| Crystal | Symmetry | System | Method | Remark | Calculated bandgap energy [eV] |
|---|---|---|---|---|---|
| Y2Sc2AlN5 | C2/m | (100) surface, 18.8 Å film | r2SCAN | doubtful: the gap is so narrow that the bands may be crossed or inverted | 0.1 |
| Ti2Sn | Cmcm | - | BEEF-vdW | - | 0.0 |
| CoGa₂Al₆(101̄0) surface | P6̄2m | thickness t = 5.9 Å | HSE06 | - | 0.0 |
| TiRh2 | Pnma | - | r2SCAN | - | 0.0 |